First-principles data

LAK on r²SCAN geometries run on InGaZnO4 (amorphous, quench rate = 270 K/ps), O atom (neighbours Zn at 1.91 Å (which has 3 O), Zn at 1.93 Å (4 O), Zn at 2.07 Å (4 O), In at 2.24 Å (5 O); 2.67 Å from the defect) at an O vacancy (charge +1; the missing O was bonded to 2 In, 1 Ga and 1 Zn; nearest metals Ga at 1.9 Å, Zn at 2.0 Å, In at 2.2 Å, In at 2.3 Å and In at 3.7 Å) (remark: a learned potential made the glass; it may ionize in a larger cell; this form is never the stable one in HSE06) finished: s-like net spin within the atom's PAW radius = 0.007 electrons, on-site p spin magnetisation within the PAW radius = 0.027 electrons